Simulation summary

DFT-HSE06 predicts that Ir at the Zn position in wurtzite zinc monoxide (#186) (charge +2, spin 1/2, about Cs symmetry, nucleus: Zn with 4 O at 1.94 to 2.01 Å, 3.5 Å from the atom with the most spin, mean of 2 alike) (remark: sensitive to the k-mesh; the isotropic part lacks core polarization) has a ⁶⁷Zn principal hyperfine coupling constant (smallest in magnitude) of 8.34 MHz, a ⁶⁷Zn HFC tensor eigenvalue of intermediate magnitude of 9.00 MHz and a principal component of A(⁶⁷Zn) with the largest absolute value of 13.5 MHz.